Within HSE06+D3, trigonal NbAuMnS<sub>4</sub> (space group P3m1) is found to have a mass density of 6.29 g/cm3. trigonal ordered Ga<sub>0.6</sub>Al<sub>0.4</sub>N (space group P3m1) was studied in r2SCAN, where its mass density equals 5.04 g/cm3, its decomposition energy (negative if stable) equals 6 meV per atom and its atomization energy per atom equals 5.00 eV atom⁻¹. Ag2Cu2SeO5 (space group P21) was studied in r2SCAN+rVV10, where its mass density equals 6.62 g/cm3, its decomposition energy (negative if stable) equals 80 meV per atom and its atomization energy per atom equals 3.75 eV atom⁻¹. Within r2SCAN+rVV10, CoGeS4 (space group R-3m) is found to have a mass density of 4.15 g/cm3, a decomposition energy (negative if stable) of 168 meV per atom, an atomization energy per atom of 3.84 eV atom⁻¹ and a density of states at the Fermi level of 0.41 per eV per atom. Within r2SCAN, Ni2VAl (space group Fm-3m) is found to have a mass density of 6.83 g/cm3, a decomposition energy (negative if stable) of 40 meV per atom, an atomization energy per atom of 4.79 eV atom⁻¹ and a density of states at the Fermi level of 0.76 per eV per atom. monoclinic Zr<sub>2</sub>HfN<sub>4</sub> (space group C2/m) was studied in r2SCAN, where its mass density equals 7.38 g/cm3, its decomposition energy (negative if stable) equals 10 meV per atom and its atomization energy per atom equals 7.09 eV atom⁻¹. Within r2SCAN, Y2Zn2O5 (space group C2/c) is found to have a mass density of 5.03 g/cm3, a decomposition energy (negative if stable) of 147 meV per atom and an atomization energy per atom of 5.55 eV atom⁻¹. Ba2NiAlN3 (space group P21/c) was studied in r2SCAN+rVV10, where its mass density equals 5.27 g/cm3, its decomposition energy (negative if stable) equals 42 meV per atom and its atomization energy per atom equals 4.86 eV atom⁻¹. Within r2SCAN+rVV10, MgHfPt2Sb2 (space group R3m) is found to have a mass density of 11.03 g/cm3, a decomposition energy (negative if stable) of 16 meV per atom, an atomization energy per atom of 5.31 eV atom⁻¹ and a density of states at the Fermi level of 0.01 per eV per atom. rhombohedral NbAlInTe<sub>5</sub> (space group R3m) was studied in r2SCAN+rVV10, where its mass density equals 6.00 g/cm3, its decomposition energy (negative if stable) equals 107 meV per atom, its atomization energy per atom equals 3.60 eV atom⁻¹ and its density of states at the Fermi level equals 0.02 per eV per atom. Within r2SCAN+rVV10, monoclinic GeS<sub>3</sub> (space group C2) is found to have a mass density of 2.89 g/cm3, a decomposition energy (negative if stable) of 13 meV per atom and an atomization energy per atom of 3.61 eV atom⁻¹. As measured, GeS3 (amorphous) has a density of 2.5 g/cm³. Within r2SCAN+U, orthorhombic SnFeNiAgO<sub>5</sub> (space group Pmn2<sub>1</sub>) is found to have a mass density of 6.37 g/cm3 and a decomposition energy (negative if stable) of 31 meV per atom.